optB88-vdW gives marcasite-type ruthenium dinitride an electronic DOS in a window of about ±0.2 eV centered on the Fermi energy of 0.447 states/eV per atom.
hybrid DFT (HSE06) predicts that CaPt2B2C [I4/mmm] has an electronic DOS in a window of about ±0.2 eV centered on the Fermi energy of 0.116 states/eV per atom.
HSE06+D3(BJ) predicts that vulcanite copper(II) telluride [Pmmn] (+4.5% (001) biaxial strain) (remark: doubtful) has a strain energy Es of 26.97 meV per atom.
DFT (PBEsol) gives Sc4HfCu [P4/mmm] a V/N of 21.0 Å³ per atom.
hybrid DFT (HSE06) gives IrPtCuAl [F-43m] an electronic DOS in a window of about ±0.2 eV centered on the Fermi energy of 0.248 states/eV per atom and an average Fermi velocity of 8.925 10⁵ m/s.
PET-OMat-S (machine-learned potential) predicts that CaRuSn [P4/nmm] has a bulk modulus K of 56 GPa.
hybrid DFT (HSE06) gives Au2PSe4 [I-42m] an electronic DOS in a window of about ±0.2 eV centered on the Fermi energy of 0.666 states/eV per atom.
HSEsol predicts that TiTa3Si2 [Fmm2] (+1.5% (001) biaxial strain) has an electronic DOS in a window of about ±0.2 eV centered on the Fermi energy of 0.443 states/eV per atom, a strain energy Es of 9.652 meV per atom and a mean in-plane normal stress in the tension-positive convention of 6.466 GPa.